Calculated properties

With PBEsol, we obtain for In2Se (space group C2/m) (+1.2% biaxial strain in the (100) plane) a longest center-to-vertex distance in the Se coordination polyhedron of 2.917 angstrom and a strain perpendicular to the (100) plane of -1.451 %.
Calculations on Ag2In2GaSn3 (space group C222, orthorhombic) (under biaxial strain of -1% in the (100) plane) with r2SCAN yield a DOS within ~0.2 eV of EF of 0.329 states/eV per atom.
With GFN1-xTB (tight binding), we obtain for PdNi7Si8 (space group Cm, monoclinic) (under biaxial strain of +1% in the (010) plane) (remark: doubtful: it relaxed to a cell whose proportions differ from the given one's by over 8%) a strain energy of 0.902 meV/atom and an average in-plane stress (σxx + σyy)/2 (tensile > 0) of 1.094 GPa.
Calculations on WMo2Ni2 (space group I4mm) (-0.8% uniaxial strain along [001]) with EAM (force field) (remark: doubtful: it relaxed to a cell whose proportions differ from the given one's by over 8%) yield an atomic volume of 14 Å³/atom.